Simulation summary

DFT (LDA) predicts that Pb6 S1 Se2 Te3 (space group P1) has a calculated maximum gap around the Fermi energy of 0.443 eV and a calculated energy gap between occupied and unoccupied states of 0.443 eV.